With r2SCAN+U+rVV10, we obtain for Br3H2Ti in P6_3/mmc an electrons per atom (filled shells, Ti 3d) of 2.5, a band centre from the valence band top (filled shells, Ti 3d) of -2.40 eV, an electrons per atom (filled shells, H 1s) of 1.0, a band centre from the valence band top (filled shells, H 1s) of -4.78 eV, an electrons per atom (filled shells, Br 4p) of 5.4 and a band centre from the valence band top (filled shells, Br 4p) of -2.71 eV.

Calculations on La6RhIr2N in R3 with r2SCAN meta-GGA yield an electrons per atom (filled shells, La 5d) of 1.9, a band centre from the Fermi level (filled shells, La 5d) of -2.22 eV, an electrons per atom (filled shells, La 4f) of 0.2, a band centre from the Fermi level (filled shells, La 4f) of -2.14 eV, an electrons per atom (filled shells, Rh 4d) of 8.4 and a band centre from the Fermi level (filled shells, Rh 4d) of -2.39 eV.

With r2SCAN meta-GGA, we obtain for CaLaN2Rh2 in P-4m2 an electrons per atom (filled shells, La 5d) of 1.7, a band centre from the Fermi level (filled shells, La 5d) of -2.76 eV, an electrons per atom (filled shells, La 4f) of 0.2, a band centre from the Fermi level (filled shells, La 4f) of -2.10 eV, an electrons per atom (filled shells, Rh 4d) of 7.9 and a band centre from the Fermi level (filled shells, Rh 4d) of -2.59 eV.

Calculations on Ba2NdO6Ru in Fm-3m with r2SCAN meta-GGA yield an electrons per atom (filled shells, Ba 5p) of 5.9, a band centre from the valence band top (filled shells, Ba 5p) of -11.73 eV, an electrons per atom (filled shells, Nd 5d) of 1.5, a band centre from the valence band top (filled shells, Nd 5d) of -3.12 eV, an electrons per atom (filled shells, Ru 4d) of 5.5 and a band centre from the valence band top (filled shells, Ru 4d) of -4.16 eV.

Calculations on AgAsHfO5 in C2/c with r2SCAN meta-GGA yield an electrons per atom (filled shells, Ag 4d) of 9.9, a band centre from the valence band top (filled shells, Ag 4d) of -1.27 eV, an electrons per atom (filled shells, Hf 5d) of 1.7, a band centre from the valence band top (filled shells, Hf 5d) of -4.23 eV, an electrons per atom (filled shells, As 4s) of 0.5 and a band centre from the valence band top (filled shells, As 4s) of -9.77 eV.

Calculations on CrLi3N3Sr in R-3 with r2SCAN meta-GGA yield an electrons per atom (filled shells, Cr 3d) of 4.5, a band centre from the valence band top (filled shells, Cr 3d) of -3.84 eV, an electrons per atom (filled shells, N 2p) of 4.5 and a band centre from the valence band top (filled shells, N 2p) of -3.70 eV.

Calculations on BCoY in P4/nmm with r2SCAN+rVV10 yield an electrons per atom (filled shells, Y 4d) of 2.0, a band centre from the Fermi level (filled shells, Y 4d) of -1.94 eV, an electrons per atom (filled shells, Co 3d) of 7.8, a band centre from the Fermi level (filled shells, Co 3d) of -2.31 eV, an electrons per atom (filled shells, B 2p) of 2.6 and a band centre from the Fermi level (filled shells, B 2p) of -3.32 eV.

With r2SCAN+rVV10, we obtain for C20H22N2O in P1 an electrons per atom (filled shells, N 2p) of 3.5 and a band centre from the valence band top (filled shells, N 2p) of -5.20 eV.

Calculations on Ga6GeIn12 in R-3 with r2SCAN meta-GGA yield an electrons per atom (filled shells, In 5s) of 1.2, a band centre from the Fermi level (filled shells, In 5s) of -4.72 eV, an electrons per atom (filled shells, In 5p) of 1.7, a band centre from the Fermi level (filled shells, In 5p) of -3.49 eV, an electrons per atom (filled shells, Ga 4s) of 1.2 and a band centre from the Fermi level (filled shells, Ga 4s) of -5.54 eV.

With r2SCAN meta-GGA, we obtain for ErHg2 in P6/mmm an electrons per atom (filled shells, Er 5d) of 2.5, a band centre from the Fermi level (filled shells, Er 5d) of -2.41 eV, an electrons per atom (filled shells, Hg 5d) of 9.9 and a band centre from the Fermi level (filled shells, Hg 5d) of -7.96 eV.

Calculations on Ga3Ni2Ti3 in P-62m with r2SCAN meta-GGA yield an electrons per atom (filled shells, Ga 4p) of 2.5 and a band centre from the Fermi level (filled shells, Ga 4p) of -3.33 eV.

Calculations on Bi3Cs3PaSe8 in R-3m with r2SCAN+rVV10 yield an electrons per atom (filled shells, Cs 5p) of 6.0, a band centre from the valence band top (filled shells, Cs 5p) of -9.76 eV, an electrons per atom (filled shells, Bi 6s) of 2.0, a band centre from the valence band top (filled shells, Bi 6s) of -11.22 eV, an electrons per atom (filled shells, Bi 6p) of 2.2 and an electrons per atom (filled shells, Pa 6d) of 2.4.

With r2SCAN meta-GGA, we obtain for Zr2RhIrBi2 in Pm an electrons per atom (filled shells, Bi 6s) of 1.6, a band centre from the valence band top (filled shells, Bi 6s) of -11.46 eV, an electrons per atom (filled shells, Bi 6p) of 3.5 and a band centre from the valence band top (filled shells, Bi 6p) of -3.27 eV.

With r2SCAN meta-GGA, we obtain for B2Gd3Ni7 in P6_3/mmc an electrons per atom (filled shells, Gd 5d) of 2.4, a band centre from the Fermi level (filled shells, Gd 5d) of -2.80 eV, an electrons per atom (filled shells, Gd 4f) of 7.1, a band centre from the Fermi level (filled shells, Gd 4f) of -5.13 eV, an electrons per atom (filled shells, Ni 3d) of 8.8 and a band centre from the Fermi level (filled shells, Ni 3d) of -2.39 eV.

With r2SCAN meta-GGA, we obtain for CaLaCu2 in Amm2 an electrons per atom (filled shells, La 5d) of 2.6, a band centre from the Fermi level (filled shells, La 5d) of -1.73 eV, an electrons per atom (filled shells, La 4f) of 0.1, a band centre from the Fermi level (filled shells, La 4f) of -1.61 eV, an electrons per atom (filled shells, Cu 3d) of 9.8 and a band centre from the Fermi level (filled shells, Cu 3d) of -3.14 eV.

Calculations on Fr4Np3Si4O17 in C2/m with r2SCAN+U yield an electrons per atom (filled shells, O 2p) of 4.9 and a band centre from the valence band top (filled shells, O 2p) of -3.26 eV.

Calculations on BaIrO6Tl2 in Pmn2_1 with r2SCAN meta-GGA yield an electrons per atom (filled shells, Tl 6s) of 1.1, a band centre from the Fermi level (filled shells, Tl 6s) of -5.46 eV, an electrons per atom (filled shells, Tl 6p) of 0.7, a band centre from the Fermi level (filled shells, Tl 6p) of -3.97 eV, an electrons per atom (filled shells, Ba 5p) of 5.8 and a band centre from the Fermi level (filled shells, Ba 5p) of -12.15 eV.

With r2SCAN meta-GGA, we obtain for AlBa2O6Ta in R-3m an electrons per atom (filled shells, O 2p) of 5.1 and a band centre from the valence band top (filled shells, O 2p) of -2.26 eV.

With r2SCAN+U, we obtain for CuMgO2 in I41/amd an electrons per atom (filled shells, Cu 3d) of 9.3, a band centre from the valence band top (filled shells, Cu 3d) of -3.35 eV, an electrons per atom (filled shells, O 2p) of 5.4 and a band centre from the valence band top (filled shells, O 2p) of -2.54 eV.

Calculations on Li(O2)4 in P2/m with r2SCAN+rVV10 yield an electrons per atom (filled shells, O 2p) of 3.9 and a band centre from the Fermi level (filled shells, O 2p) of -5.98 eV.

Calculations on YBiO4 in I41/a with r2SCAN meta-GGA yield an electrons per atom (filled shells, Y 4d) of 1.1, a band centre from the valence band top (filled shells, Y 4d) of -2.30 eV, an electrons per atom (filled shells, Bi 6s) of 1.0, a band centre from the valence band top (filled shells, Bi 6s) of -8.27 eV, an electrons per atom (filled shells, Bi 6p) of 1.1 and a band centre from the valence band top (filled shells, Bi 6p) of -3.57 eV.

Calculations on Au3KSi2 in C2/m with r2SCAN meta-GGA yield an electrons per atom (filled shells, K 3p) of 6.0, a band centre from the Fermi level (filled shells, K 3p) of -14.94 eV, an electrons per atom (filled shells, Au 5d) of 9.6, a band centre from the Fermi level (filled shells, Au 5d) of -5.14 eV, an electrons per atom (filled shells, Si 3p) of 3.1 and a band centre from the Fermi level (filled shells, Si 3p) of -3.82 eV.

With r2SCAN meta-GGA, we obtain for GeNiZr2 in P2_1/m an electrons per atom (filled shells, Ge 4p) of 3.2 and a band centre from the Fermi level (filled shells, Ge 4p) of -2.89 eV.

With r2SCAN meta-GGA, we obtain for MgNi2Y in Amm2 an electrons per atom (filled shells, Y 4d) of 2.4, a band centre from the Fermi level (filled shells, Y 4d) of -2.14 eV, an electrons per atom (filled shells, Ni 3d) of 9.0 and a band centre from the Fermi level (filled shells, Ni 3d) of -1.74 eV.